Crystal  Symmetry  Functional  Average electron effective mass [mₑ]
K2CdThTe2S2  P2/m  r2SCAN meta-GGA  0.58
Cu2ZnCl4  P-42m  LDA (VWN)  0.32